DFT results

According to DFT (r2SCAN), UFeGa5 (space group P4/mmm) has a magnetic moment per atom of 0.00 μB/atom. At the DFT (PBEsol) level, LaScSi (space group I4/mmm) shows a magnetic moment per atom of 0.00 μB/atom. According to DFT (r2SCAN), Ba3Ge2B6O16 (space group P-1) has a magnetic moment per atom of 0.00 μB/atom. At the DFT (r2SCAN) level, ZnInGaS4 (space group I-4) shows a magnetic moment per atom of 0.00 μB/atom. At the DFT (r2SCAN) level, PtZnSb (space group F-43m) shows a magnetic moment per atom of 0.00 μB/atom. According to DFT (r2SCAN), Ru5Ir3 (space group Pmm2) has a magnetic moment per atom of 0.00 μB/atom. At the hybrid DFT (HSE06) level, CaCu16Cd7Si8S32 (space group Cm) shows a magnetic moment per atom of 0.00 μB/atom. According to HSE06+D3, rhombohedral BiAlO3 (space group R3c) has a magnetic moment per atom of 0.00 μB/atom.